Simulation summary

Compound	Symmetry	Case	Method	Result
N5Pa4Te3	I4/mmm	-	DFT (r2SCAN)	heat of formation -1.77 eV/atom
Hf6C2N5	R-3m	(0001) surface	DFT (r2SCAN)	surface energy σ 0.53 J m-2
BaGa5Y4	Cmcm	-	r2SCAN+rVV10	incompressibility 45 GPa
Be4TeSe3	I-42m	As on Se's site	the study of a defect (r2SCAN, against HSE06's band edges, with one trapped carrier's self-interaction removed)	E_form (mid-gap Fermi level, growth conditions favoring the defect) 0.34 eV
GaOZr3	Cmcm	-	DFT (r2SCAN)	calculated density 7.04 g/cm^3; energy relative to the most stable decomposition products -2 meV/atom; cohesive energy 6.05 eV/atom; density of states at the Fermi level 0.47 per eV per atom
Cu5NiMn6O16	C2221	-	r2SCAN+U	average volume per atom 10.2 Å³ per atom
Be3MgTe4	P63mc	-	r2SCAN+rVV10	calculated density 4.66 g/cm^3; energy relative to the most stable decomposition products 56 meV/atom; cohesive energy 3.48 eV/atom
CMn2Zn(10-10)	P63/mmc	-	DFT (r2SCAN)	surface energy σ 1.53 J m-2